Relaxed structures from a DFT study of interstitial Li at the B core of the 90° Shockley partial in BAs (F-43m)

They can include metastable forms and reference structures, such as a clean host or a free molecule. Learned potentials proposed many of the starting structures, and made any amorphous part.

The defect in the dipole's cell (As288B288Li, charge +1), relaxed in r2SCAN:
577
Lattice="16.5858 -16.6472 0.0114 18.557 16.6472 -0.0169 0 0 13.5337" pbc="T T T"
As 17.328 -14.205 0.023
B 19.24 -13.495 0.023
As 13.288 -11.444 0.017
As 19.153 -11.424 0.016
B 15.239 -10.739 0.018
B 21.07 -10.704 0.01
As 9.28 -8.684 0.017
As 15.205 -8.657 0.013
As 21.041 -8.651 0.008
B 17.163 -7.967 0.013
As 17.182 -5.891 0.012
As 22.988 -5.917 0.003
B 24.933 -5.26 0.019
B 7.251 -5.181 0.01
B 13.264 -5.185 0.008
B 19.145 -5.203 0.008
As 24.965 -3.21 0.03
As 7.158 -3.09 0.003
As 13.359 -3.099 0.01
As 19.228 -3.129 0.009
B 3.21 -2.429 0.024
B 15.37 -2.41 0.009
B 21.199 -2.449 0
As 15.591 -0.337 0.022
B 0.983 0.355 0.032
B 17.572 0.354 0.004
As 17.799 2.427 0.008
As 29.998 2.375 0.016
As 6.488 2.492 0.006
As 12.072 2.595 0.02
B 25.824 3.013 0.035
B 19.787 3.119 0.006
B 31.939 3.127 0.01
B 14.014 3.187 0.008
As 25.848 5.131 0.016
As 14.081 5.236 0.008
As 19.89 5.194 0.006
B 27.84 5.841 0.005
B 16.024 5.907 0.005
B 21.873 5.874 0.009
As 10.25 7.98 -0.008
As 16.053 7.966 0.006
As 21.903 7.96 0.006
B 12.19 8.638 0.014
B 23.872 8.65 0.011
B 17.994 8.661 0.003
As 12.182 10.677 0.031
As 17.975 10.731 0.001
As 23.852 10.746 0.004
B 14.104 11.373 -0.004
B 19.912 11.432 0.001
As 19.834 13.508 0.001
B 15.941 14.179 -0.007
B 26.907 -2.583 0.109
Li 11.049 -1.362 0.06
As 2.985 -0.339 0.065
B 6.722 0.399 0.081
B 11.645 0.639 0.311
As 27.214 -0.589 0.411
B 9.953 0.579 0.986
As 29.49 -0.557 1.545
As 9.331 2.549 1.521
As 10.265 -3.071 1.641
B 7.362 5.967 1.642
As 14.409 -14.215 1.711
B 16.335 -13.501 1.714
As 16.238 -11.429 1.708
As 22.04 -11.397 1.693
B 12.257 -10.786 1.708
B 18.174 -10.731 1.706
As 12.238 -8.676 1.701
As 18.139 -8.66 1.703
As 23.932 -8.65 1.678
B 8.286 -7.975 1.71
B 14.213 -7.972 1.706
B 20.08 -7.963 1.7
B 25.874 -8.003 1.695
As 25.873 -5.975 1.705
As 8.278 -5.854 1.7
As 14.232 -5.878 1.708
As 20.097 -5.899 1.7
B 10.274 -5.168 1.657
B 16.215 -5.195 1.705
B 22.046 -5.22 1.696
As 22.114 -3.153 1.697
As 4.235 -3.105 1.719
As 16.301 -3.115 1.71
B 29.702 -2.583 1.697
B 24.065 -2.492 1.714
B 6.189 -2.365 1.735
B 12.401 -2.361 1.697
B 18.29 -2.426 1.7
As 18.489 -0.353 1.692
As 24.239 -0.409 1.682
B 20.489 0.342 1.667
B 33.23 0.347 1.684
B 14.722 0.374 1.726
As 14.908 2.449 1.704
As 20.747 2.411 1.69
As 3.638 2.455 1.707
B 28.872 2.98 1.705
B 16.87 3.13 1.701
B 22.782 3.074 1.692
B 5.516 3.195 1.689
B 11.179 3.319 1.688
As 28.828 5.117 1.696
As 16.967 5.201 1.698
As 22.858 5.165 1.697
As 11.203 5.321 1.694
B 24.858 5.829 1.717
B 13.144 5.939 1.698
B 18.929 5.892 1.697
As 24.873 7.948 1.704
As 13.159 7.975 1.705
As 18.965 7.968 1.696
B 15.09 8.658 1.697
B 20.923 8.662 1.696
As 15.072 10.712 1.697
As 20.906 10.745 1.695
B 16.993 11.419 1.693
B 22.86 11.454 1.697
As 16.918 13.486 1.687
B 18.828 14.2 1.691
As 18.615 16.29 1.698
B 27.804 -5.321 1.755
As 27.799 -3.293 1.799
As 12.759 -0.26 1.79
B 3.957 0.376 1.769
As 26.739 2.312 1.776
As 6.024 -0.267 1.872
B 26.195 0.283 1.939
As 9.849 -0.24 3.031
B 8.349 3.276 3.249
B 9.384 -2.3 3.312
As 32.278 -0.384 3.343
B 23.306 0.304 3.344
B 30.236 0.309 3.317
As 8.331 5.3 3.311
As 17.332 -14.204 3.404
B 19.241 -13.491 3.407
As 13.283 -11.451 3.398
As 19.152 -11.425 3.398
B 15.237 -10.745 3.398
B 21.072 -10.721 3.391
As 9.278 -8.688 3.4
As 15.205 -8.663 3.396
As 21.038 -8.665 3.39
B 11.25 -7.964 3.39
B 17.163 -7.97 3.394
B 22.97 -7.982 3.376
As 17.183 -5.894 3.394
As 22.973 -5.943 3.386
As 11.258 -5.848 3.378
B 24.914 -5.318 3.391
B 13.252 -5.163 3.398
B 19.144 -5.204 3.391
B 7.304 -5.115 3.401
As 24.929 -3.3 3.397
As 30.641 -3.209 3.408
As 13.315 -3.066 3.418
As 19.226 -3.132 3.39
As 7.283 -2.978 3.399
B 3.192 -2.433 3.403
B 15.347 -2.405 3.404
B 21.189 -2.446 3.386
As 21.354 -0.371 3.371
As 2.967 -0.341 3.416
As 15.567 -0.332 3.443
B 0.992 0.357 3.391
B 11.789 0.405 3.448
B 17.575 0.355 3.409
As 17.803 2.427 3.393
As 23.716 2.363 3.414
As 29.967 2.383 3.377
As 12.028 2.491 3.374
As 6.468 2.557 3.394
B 13.98 3.146 3.392
B 19.794 3.117 3.385
B 31.927 3.116 3.378
As 25.843 5.125 3.435
As 14.065 5.212 3.389
As 19.895 5.195 3.386
B 27.839 5.834 3.397
B 16.014 5.892 3.388
B 21.88 5.878 3.387
B 10.249 5.973 3.378
As 10.25 7.996 3.388
As 16.047 7.956 3.387
As 21.913 7.97 3.386
B 12.194 8.639 3.401
B 17.989 8.655 3.387
B 23.888 8.67 3.391
As 12.189 10.67 3.421
As 17.971 10.726 3.385
As 23.881 10.782 3.386
B 14.101 11.383 3.396
B 19.906 11.427 3.385
As 19.825 13.501 3.381
B 15.938 14.18 3.377
B 26.826 -2.595 3.507
B 25.814 3.006 3.478
B 6.922 0.561 3.694
As 26.515 -0.593 3.812
B 8.567 0.557 4.402
As 24.227 -0.566 4.928
As 9.189 2.522 4.926
B 33.22 0.345 5.047
B 7.37 5.953 5.029
As 14.394 -14.218 5.089
B 16.326 -13.507 5.094
As 16.233 -11.433 5.092
As 22.037 -11.389 5.09
B 12.282 -10.753 5.09
B 18.17 -10.736 5.09
As 12.253 -8.659 5.082
As 18.134 -8.665 5.087
As 23.936 -8.653 5.064
B 8.287 -7.971 5.092
B 14.221 -7.962 5.085
B 20.074 -7.973 5.082
B 25.872 -7.986 5.088
As 25.873 -5.956 5.097
As 14.239 -5.874 5.085
As 20.087 -5.913 5.083
As 8.287 -5.849 5.088
B 27.808 -5.306 5.124
B 16.22 -5.194 5.085
B 22.031 -5.243 5.077
B 10.271 -5.13 5.07
As 22.083 -3.194 5.078
As 4.218 -3.123 5.086
As 16.308 -3.118 5.087
As 10.288 -3.009 5.051
B 24.023 -2.579 5.074
B 29.661 -2.507 5.087
B 6.15 -2.369 5.087
B 18.296 -2.425 5.082
B 12.334 -2.344 5.124
As 18.5 -0.351 5.092
As 29.48 -0.413 5.056
B 20.479 0.347 5.071
B 3.842 0.372 5.12
B 14.583 0.375 5.144
As 14.889 2.443 5.091
As 20.734 2.418 5.083
As 3.636 2.461 5.088
B 16.862 3.123 5.082
B 22.751 3.097 5.084
B 28.954 3.085 5.096
B 5.521 3.214 5.09
B 11.127 3.182 5.059
As 11.175 5.24 5.063
As 16.964 5.198 5.081
As 22.848 5.18 5.084
As 28.879 5.172 5.084
B 13.121 5.902 5.081
B 18.928 5.887 5.079
B 24.846 5.855 5.101
As 13.147 7.952 5.088
As 18.964 7.963 5.078
As 24.87 7.962 5.087
B 15.085 8.639 5.079
B 20.922 8.655 5.079
As 15.073 10.693 5.078
As 20.902 10.737 5.075
B 16.991 11.416 5.075
B 22.853 11.442 5.076
As 16.922 13.489 5.071
B 18.834 14.2 5.073
As 18.629 16.291 5.061
As 27.798 -3.275 5.16
As 5.795 -0.287 5.173
As 12.501 -0.256 5.243
As 26.987 2.347 5.165
B 27.53 0.306 5.327
As 8.674 -0.268 6.406
B 9.129 -2.329 6.668
As 21.434 -0.379 6.728
As 32.355 -0.377 6.749
B 23.485 0.305 6.7
B 30.413 0.304 6.716
As 23.755 2.372 6.745
B 8.345 3.257 6.659
As 8.322 5.284 6.715
As 17.328 -14.205 6.789
B 19.24 -13.495 6.789
As 13.288 -11.444 6.784
As 19.153 -11.424 6.782
B 15.239 -10.738 6.785
B 21.07 -10.704 6.777
As 9.281 -8.681 6.784
As 15.205 -8.656 6.781
As 21.041 -8.651 6.775
B 11.255 -7.967 6.769
B 17.163 -7.967 6.779
B 22.978 -7.965 6.759
As 11.271 -5.859 6.752
As 17.181 -5.891 6.779
As 22.988 -5.918 6.77
B 24.933 -5.26 6.786
B 7.253 -5.172 6.778
B 13.263 -5.175 6.775
B 19.145 -5.203 6.775
As 24.965 -3.209 6.797
As 30.642 -3.225 6.762
As 7.185 -3.08 6.771
As 13.344 -3.088 6.776
As 19.227 -3.13 6.776
B 3.21 -2.429 6.791
B 15.358 -2.413 6.776
B 21.199 -2.449 6.767
As 2.986 -0.338 6.831
As 15.58 -0.339 6.787
B 0.984 0.355 6.799
B 6.741 0.395 6.843
B 17.564 0.353 6.77
As 17.796 2.425 6.775
As 29.998 2.375 6.783
As 6.49 2.488 6.772
As 12.066 2.558 6.788
B 25.824 3.013 6.802
B 19.785 3.119 6.772
B 31.939 3.127 6.777
B 14.003 3.181 6.774
As 25.849 5.132 6.783
As 14.077 5.23 6.775
As 19.89 5.194 6.773
B 27.84 5.843 6.772
B 10.248 5.949 6.751
B 16.021 5.905 6.772
B 21.872 5.875 6.776
As 10.251 7.979 6.759
As 16.052 7.964 6.772
As 21.904 7.961 6.773
B 12.19 8.638 6.781
B 17.993 8.66 6.769
B 23.873 8.653 6.778
As 12.182 10.676 6.798
As 17.975 10.731 6.768
As 23.856 10.75 6.771
B 14.104 11.373 6.763
B 19.911 11.432 6.768
As 19.834 13.508 6.768
B 15.94 14.179 6.76
B 26.907 -2.583 6.876
B 11.605 0.575 7.059
As 27.214 -0.589 7.178
B 9.953 0.567 7.753
As 29.49 -0.557 8.311
As 9.328 2.542 8.29
As 23.932 -8.65 8.445
B 10.278 -5.127 8.416
As 10.302 -3.009 8.353
B 12.384 -2.349 8.447
As 24.239 -0.409 8.449
B 20.489 0.342 8.433
B 11.177 3.312 8.446
B 7.363 5.966 8.408
As 14.409 -14.215 8.477
B 16.335 -13.501 8.48
As 16.238 -11.429 8.475
As 22.04 -11.397 8.459
B 12.257 -10.785 8.474
B 18.174 -10.731 8.473
As 12.238 -8.674 8.466
As 18.139 -8.66 8.47
B 8.29 -7.966 8.476
B 14.212 -7.97 8.474
B 20.08 -7.963 8.467
B 25.874 -8.003 8.461
As 25.873 -5.975 8.472
As 14.231 -5.875 8.472
As 20.097 -5.899 8.467
As 8.288 -5.841 8.463
B 27.804 -5.321 8.521
B 16.215 -5.194 8.472
B 22.046 -5.22 8.463
As 22.114 -3.153 8.464
As 4.238 -3.104 8.484
As 16.298 -3.114 8.473
B 29.702 -2.583 8.463
B 24.065 -2.492 8.481
B 6.192 -2.365 8.494
B 18.288 -2.426 8.466
As 18.489 -0.353 8.455
As 12.735 -0.279 8.524
B 33.23 0.347 8.451
B 3.96 0.376 8.534
B 14.701 0.37 8.489
As 26.739 2.313 8.543
As 14.904 2.445 8.467
As 20.747 2.411 8.456
As 3.639 2.455 8.473
B 28.872 2.981 8.471
B 16.866 3.128 8.467
B 22.782 3.075 8.459
B 5.516 3.195 8.453
As 28.828 5.118 8.462
As 16.966 5.2 8.464
As 22.859 5.166 8.463
As 11.204 5.314 8.457
B 24.86 5.832 8.484
B 13.142 5.938 8.463
B 18.928 5.892 8.463
As 13.159 7.974 8.471
As 18.965 7.968 8.463
As 24.876 7.953 8.47
B 15.09 8.657 8.464
B 20.923 8.662 8.463
As 15.072 10.711 8.464
As 20.907 10.745 8.461
B 16.992 11.418 8.459
B 22.861 11.456 8.462
As 16.918 13.486 8.453
B 18.827 14.2 8.457
As 18.615 16.29 8.464
As 27.799 -3.294 8.566
As 6.029 -0.267 8.632
B 26.195 0.283 8.706
As 9.847 -0.236 9.791
B 9.391 -2.297 10.044
B 8.348 3.277 10.012
B 22.97 -7.983 10.143
As 11.258 -5.843 10.132
As 21.354 -0.371 10.137
As 32.278 -0.384 10.11
B 23.306 0.305 10.111
B 30.236 0.309 10.083
As 29.967 2.383 10.144
As 12.029 2.494 10.131
B 31.927 3.116 10.145
As 8.33 5.3 10.078
B 10.249 5.972 10.141
As 19.825 13.501 10.147
B 15.938 14.18 10.143
As 17.332 -14.204 10.171
B 19.241 -13.491 10.173
As 13.283 -11.451 10.164
As 19.152 -11.425 10.164
B 15.237 -10.745 10.164
B 21.072 -10.721 10.157
As 9.279 -8.686 10.165
As 15.205 -8.663 10.162
As 21.039 -8.665 10.156
B 11.25 -7.96 10.153
B 17.163 -7.97 10.161
As 17.183 -5.894 10.16
As 22.973 -5.944 10.153
B 24.914 -5.318 10.157
B 13.252 -5.162 10.166
B 19.144 -5.204 10.158
B 7.305 -5.113 10.164
As 24.929 -3.3 10.164
As 30.64 -3.209 10.175
As 13.315 -3.065 10.164
As 19.226 -3.132 10.155
As 7.287 -2.976 10.156
B 3.192 -2.433 10.166
B 15.347 -2.404 10.171
B 21.189 -2.446 10.152
As 2.967 -0.341 10.181
As 15.57 -0.331 10.197
B 0.992 0.357 10.158
B 11.791 0.411 10.188
B 17.577 0.355 10.172
As 17.804 2.428 10.157
As 23.716 2.363 10.18
As 6.467 2.558 10.159
B 25.814 3.006 10.244
B 13.98 3.148 10.154
B 19.795 3.117 10.151
As 25.843 5.126 10.201
As 14.065 5.213 10.154
As 19.895 5.196 10.152
B 27.839 5.835 10.163
B 16.014 5.893 10.154
B 21.88 5.878 10.153
As 10.251 7.996 10.154
As 16.047 7.956 10.154
As 21.913 7.97 10.152
B 12.194 8.638 10.167
B 17.989 8.655 10.154
B 23.889 8.671 10.157
As 12.189 10.67 10.188
As 17.971 10.726 10.151
As 23.882 10.783 10.15
B 14.101 11.383 10.162
B 19.906 11.427 10.151
B 26.826 -2.595 10.274
B 6.918 0.562 10.456
As 26.515 -0.593 10.578
B 8.564 0.56 11.156
As 24.227 -0.566 11.695
As 9.188 2.524 11.691
As 12.253 -8.659 11.845
As 23.936 -8.653 11.832
B 20.074 -7.973 11.849
As 14.24 -5.877 11.849
As 20.088 -5.913 11.849
B 10.272 -5.152 11.833
B 22.032 -5.243 11.844
As 22.083 -3.194 11.844
As 4.214 -3.124 11.85
As 10.268 -3.041 11.778
B 24.023 -2.579 11.84
B 6.146 -2.368 11.844
B 18.298 -2.425 11.849
As 29.48 -0.413 11.822
B 20.479 0.348 11.838
B 33.22 0.345 11.814
As 20.734 2.418 11.849
B 16.868 3.127 11.848
B 11.126 3.185 11.818
As 11.175 5.244 11.827
As 16.967 5.201 11.847
B 13.122 5.903 11.846
B 18.93 5.889 11.845
B 7.37 5.954 11.796
As 18.964 7.964 11.844
B 15.085 8.639 11.845
B 20.922 8.655 11.845
As 15.073 10.693 11.845
As 20.902 10.737 11.841
B 16.991 11.416 11.842
B 22.853 11.441 11.841
As 16.922 13.489 11.837
B 18.835 14.2 11.839
As 18.629 16.291 11.827
As 14.394 -14.218 11.856
B 16.326 -13.507 11.861
As 16.233 -11.434 11.858
As 22.037 -11.389 11.857
B 12.282 -10.753 11.856
B 18.17 -10.736 11.857
As 18.134 -8.666 11.854
B 8.286 -7.975 11.858
B 14.222 -7.963 11.852
B 25.872 -7.986 11.854
As 25.873 -5.956 11.863
As 8.283 -5.854 11.852
B 27.808 -5.306 11.89
B 16.221 -5.195 11.852
As 27.798 -3.275 11.927
As 16.311 -3.118 11.851
B 29.661 -2.507 11.854
B 12.354 -2.345 11.875
As 18.501 -0.351 11.856
As 5.79 -0.286 11.935
B 3.839 0.373 11.887
B 14.62 0.386 11.905
As 26.987 2.346 11.932
As 3.634 2.461 11.855
As 14.897 2.453 11.854
B 22.751 3.097 11.85
B 28.954 3.085 11.863
B 5.519 3.214 11.856
As 22.848 5.18 11.851
As 28.879 5.172 11.85
B 24.845 5.854 11.868
As 13.147 7.953 11.854
As 24.869 7.961 11.853
As 12.556 -0.219 11.962
B 27.53 0.306 12.094
As 8.649 -0.258 13.166
B 9.085 -2.362 13.426
B 8.345 3.256 13.424
B 11.256 -7.973 13.536
B 22.978 -7.965 13.526
As 11.272 -5.868 13.519
As 30.642 -3.225 13.529
As 21.433 -0.379 13.495
As 32.355 -0.377 13.516
B 23.485 0.305 13.467
B 30.413 0.304 13.483
As 23.755 2.372 13.512
As 8.321 5.285 13.483
B 10.248 5.949 13.518
